Crystal	Space group	System	Theory	Remark	Result
bare W(110) surface	-	Cl atom (bonded to 3 W of the surface) of reacted SiMe3Cl (split into C3H9Si (on W) and Cl (on W)), coverage 0.88 per nm²	r2SCAN on r2SCAN+rVV10 geometries	other products may be lower	ground-state Bader charge of Cl -0.66 e; net Bader charge of the core-ionized chlorine atom, core-hole charge included -0.14 e; Bader electron gain ΔN of the adsorbate in response to core ionization (overestimates the transferred charge) 0.52
hydroxylated monoclinic HfO₂(1̄11) surface (2.3 terminal OH/nm², 2.3 bridging OH/nm²)	-	Cl atom (bonded to B, and to Hf of the surface; one of 2 alike) of intact adsorbed BCl3, coverage 0.76 per nm²	r2SCAN on r2SCAN+rVV10 geometries	a bond of the surface opens	ground-state Bader charge of Cl -0.71 e; net Bader charge of the core-ionized chlorine atom, core-hole charge included 0.02 e; Bader electron gain ΔN of the adsorbate in response to core ionization (overestimates the transferred charge) 0.17; range (max − min) of Cl 2p3/2 shifts over like atoms in the initial-state approximation 0.30 eV
bare Ru(0001) surface	-	Cl atom (bonded to 3 Ru of the surface) of reacted SiCl4 (split into Cl3Si (on Ru) and Cl (on Ru)), coverage 0.99 per nm²	r2SCAN on r2SCAN+rVV10 geometries	other products may be lower	ground-state Bader charge of Cl -0.47 e; net Bader charge of the core-ionized chlorine atom, core-hole charge included -0.03 e; Bader electron gain ΔN of the adsorbate in response to core ionization (overestimates the transferred charge) 0.62
(101̄0)-oriented AlN whose outermost Al atoms each carry one NH₂ and whose outermost N atoms each carry one H	-	Cl atom (in ClH2Si; bonded to Si; accepting 3 H bonds from N) of the adsorbed product of the step N-H* + SiH2Cl2 → N-SiH2Cl* + HCl, coverage 1.08 per nm²	r2SCAN on r2SCAN+rVV10 geometries	the product may have lower forms	ground-state Bader charge of Cl -0.79 e; net Bader charge of the core-ionized chlorine atom, core-hole charge included 0.00 e; Bader electron gain ΔN of the adsorbate in response to core ionization (overestimates the transferred charge) 0.18
bare Cu(111) surface	-	Cl atom (bonded to Ga) of intact adsorbed GaCl, coverage 1.14 per nm²	r2SCAN on r2SCAN+rVV10 geometries	-	ground-state Bader charge of Cl -0.55 e; net Bader charge of the core-ionized chlorine atom, core-hole charge included 0.04 e; Bader electron gain ΔN of the adsorbate in response to core ionization (overestimates the transferred charge) 0.76
Ge(100)-(2×1), with one OH and one H on each dimer, and every OH on the same side of the row	-	Cl atom (in ClMoO2; bonded to Mo) of the adsorbed product of the step O-H* + MoO2Cl2 → O-MoO2Cl* + HCl, coverage 0.78 per nm²	r2SCAN on r2SCAN+rVV10 geometries	the product may have lower forms; less sure, as electrons probably drifted into a level that the hole pulls down	net Bader charge of the core-ionized chlorine atom, core-hole charge included 0.11 e; Bader electron gain ΔN of the adsorbate in response to core ionization (overestimates the transferred charge) 0.29
a-InGaZnO₄ functionalized with OH at 6.9 groups/nm²	-	Cl atom (bonded to Ta, and to In of the surface) of intact adsorbed TaCl5, coverage 0.86 per nm²	r2SCAN on r2SCAN+rVV10 geometries	one small patch, and a learned potential made the glass; the surface is metastable, as it has a lower form; at best metastable, as a reacted form is lower; a bond of the surface opens	ground-state Bader charge of Cl -0.62 e; net Bader charge of the core-ionized chlorine atom, core-hole charge included 0.04 e; Bader electron gain ΔN of the adsorbate in response to core ionization (overestimates the transferred charge) 0.19
CoAl	Pm3̄m, No. 221	chlorine interstitial, most stable site, Cl next to 4 Co and 2 Al	r2SCAN	run without spin, though r2SCAN would give the crystal moments	q_Bader(Cl) -1.23 e; Bader atomic volume of chlorine 14.0 Å^3
bare Mo(110) surface	-	Cl atom (bonded to 3 Mo of the surface; one of 2 alike) of reacted TaCl5 (split into Cl3Ta (on Mo) and 2 × Cl (on Mo)), coverage 0.89 per nm²	r2SCAN on r2SCAN+rVV10 geometries	other products may be lower	ground-state Bader charge of Cl -0.64 e; net Bader charge of the core-ionized chlorine atom, core-hole charge included -0.12 e; Bader electron gain ΔN of the adsorbate in response to core ionization (overestimates the transferred charge) 0.56
α-cristobalite SiO₂(101) surface with 4.9 Cl atoms per nm²	-	surface Cl atom (bonded to Si; 0.4 Å below the surface's top heavy atom; one of 4 alike)	r2SCAN on r2SCAN+rVV10 geometries	-	ground-state Bader charge of Cl -0.75 e; net Bader charge of the core-ionized chlorine atom, core-hole charge included 0.04 e
alpha-Al₂O₃	-	chlorine dopant on an oxygen site complexed with a native oxygen interstitial, charge +1, atom: Cl with 4 Al at 2.17 to 2.30 Å and 8 O at 2.65 to 2.80 Å, part of the defect	r2SCAN	-	ground-state Bader charge of Cl -0.90 e
H-terminated Si(110) (one H per top-layer Si atom)	-	Cl atom (in Cl3Hf; bonded to Hf; one of 3 alike) of the adsorbed product of the step Si-H* + HfCl4 → Si-HfCl3* + HCl, coverage 0.80 per nm²	r2SCAN on r2SCAN+rVV10 geometries	the product may have lower forms	ground-state Bader charge of Cl -0.58 e; net Bader charge of the core-ionized chlorine atom, core-hole charge included 0.10 e; Bader electron gain ΔN of the adsorbate in response to core ionization (overestimates the transferred charge) 0.32; range (max − min) of Cl 2p3/2 shifts over like atoms in the initial-state approximation 0.11 eV
clean CoSi₂(111) with the surface stacking sequence Si/Co/Si	-	Cl atom (in Cl2In; bonded to In) of reacted InCl3 (split into Cl2In (on Co and Si) and Cl (on Co and Si)), coverage 0.91 per nm²	r2SCAN on r2SCAN+rVV10 geometries	other products may be lower; a charge-transfer final state, so the main line may lie higher	net Bader charge of the core-ionized chlorine atom, core-hole charge included 0.06 e; Bader electron gain ΔN of the adsorbate in response to core ionization (overestimates the transferred charge) 0.71
hydroxylated wurtzite ZnO(0001) (5.6 bridging OH/nm²)	-	Cl atom (in ClMoO2; bonded to Mo, and to Zn of the surface) of the adsorbed product of the step O-H* + MoO2Cl2 → O-MoO2Cl* + HCl, coverage 0.92 per nm²	r2SCAN on r2SCAN+rVV10 geometries	the slab has an unscreened polarization field; the product may have lower forms	ground-state Bader charge of Cl -0.66 e; net Bader charge of the core-ionized chlorine atom, core-hole charge included 0.03 e; Bader electron gain ΔN of the adsorbate in response to core ionization (overestimates the transferred charge) 0.27
pristine NiSi(010) in the Pnma setting with b as the smallest lattice parameter	-	Cl atom (in Cl4Mo; bonded to Mo, and to Si of the surface; one of 2 alike) of reacted MoCl5 (split into Cl4Mo (on Ni and Si) and Cl (on Si)), coverage 0.89 per nm²	r2SCAN on r2SCAN+rVV10 geometries	the thin slab distorts; the surface is metastable, as it has a lower form; other products may be lower	ground-state Bader charge of Cl -0.70 e; net Bader charge of the core-ionized chlorine atom, core-hole charge included -0.08 e; Bader electron gain ΔN of the adsorbate in response to core ionization (overestimates the transferred charge) 0.55
bare Rh(111) surface	-	Cl atom (bonded to 3 Rh of the surface) of the adsorbed product of the step AlCl3 → AlCl2* + Cl*, coverage 1.01 per nm²	r2SCAN on r2SCAN+rVV10 geometries	the product may have lower forms	ground-state Bader charge of Cl -0.39 e; net Bader charge of the core-ionized chlorine atom, core-hole charge included 0.00 e; Bader electron gain ΔN of the adsorbate in response to core ionization (overestimates the transferred charge) 0.65
pristine NiAl (110) facet	-	Cl atom (bonded to Mo, and to Al of the surface; Cl-Mo 2.68 Å, Cl-surface Al 2.25 Å) of intact adsorbed MoOCl4, coverage 1.08 per nm²	r2SCAN on r2SCAN+rVV10 geometries	may be in another magnetic state; at best metastable, as a reacted form is lower	ground-state Bader charge of Cl -0.75 e; net Bader charge of the core-ionized chlorine atom, core-hole charge included -0.10 e; Bader electron gain ΔN of the adsorbate in response to core ionization (overestimates the transferred charge) 0.56
bare (0001)-oriented slab of hexagonal La₂O₃	-	Cl atom (bonded to 3 La of the surface) of the adsorbed product of the step HfCl4 → HfCl3* + Cl*, coverage 0.83 per nm²	r2SCAN on r2SCAN+rVV10 geometries	the product may have lower forms; a little less sure, as it converged slowly	net Bader charge of the core-ionized chlorine atom, core-hole charge included 0.01 e; Bader electron gain ΔN of the adsorbate in response to core ionization (overestimates the transferred charge) 0.19
NH₂/NH-terminated β-Si₃N₄(0001) with 6.0 NH₂ nm⁻² and 6.0 NH nm⁻²	-	Cl atom (bonded to Al; accepting 2 H bonds from N) of intact adsorbed AlMe2Cl, coverage 0.67 per nm²	r2SCAN on r2SCAN+rVV10 geometries	-	ground-state Bader charge of Cl -0.84 e; net Bader charge of the core-ionized chlorine atom, core-hole charge included -0.01 e; Bader electron gain ΔN of the adsorbate in response to core ionization (overestimates the transferred charge) 0.10
bare TiN(100)	-	Cl atom (bonded to Ta) of intact adsorbed TaCl5, coverage 0.86 per nm²	r2SCAN on r2SCAN+rVV10 geometries	a charge-transfer final state, so the main line may lie higher	net Bader charge of the core-ionized chlorine atom, core-hole charge included 0.01 e; Bader electron gain ΔN of the adsorbate in response to core ionization (overestimates the transferred charge) 0.84
pristine RuAl (110) facet	-	Cl atom (bonded to W, and to Ru of the surface; Cl-W 2.42 Å, Cl-surface Ru 2.44 Å) of intact adsorbed WOCl4, coverage 1.00 per nm²	r2SCAN on r2SCAN+rVV10 geometries	at best metastable, as a reacted form is lower	ground-state Bader charge of Cl -0.53 e; net Bader charge of the core-ionized chlorine atom, core-hole charge included -0.03 e; Bader electron gain ΔN of the adsorbate in response to core ionization (overestimates the transferred charge) 0.69
hydroxylated monoclinic ZrO2(-111), with 4.5 bridging OH per nm²	-	Cl atom (bonded to Zr of the surface; accepting an H bond from O) of reacted SiHCl3 (split into Cl2HSi (on O and Zr) and Cl (on Zr)), coverage 0.75 per nm²	r2SCAN on r2SCAN+rVV10 geometries	other products may be lower	ground-state Bader charge of Cl -0.74 e; net Bader charge of the core-ionized chlorine atom, core-hole charge included -0.02 e; Bader electron gain ΔN of the adsorbate in response to core ionization (overestimates the transferred charge) 0.21
additional Cl atom in a-Ti₄₂Si₈N₅₀	-	in one cell, at the highest saddle of the easiest endless path, with nearby atoms Ti 2.24, Ti 2.37, Si 2.44, Ti 2.47, N 2.57 Å away	r2SCAN	a learned potential made the glass	Bader atomic charge q(Cl) -0.71 e; estimated partial volume per Cl atom 13.9 Å^3; maximum atomic displacement in the host (occurring for N) 1.28 angstrom
gaseous bismuth trichloride (BiCl3)	-	Cl atom (bonded to Bi; one of 3 alike), isolated molecule	r2SCAN on r2SCAN+rVV10 geometries	-	ground-state Bader charge of Cl -0.52 e; net Bader charge of the core-ionized chlorine atom, core-hole charge included 0.12 e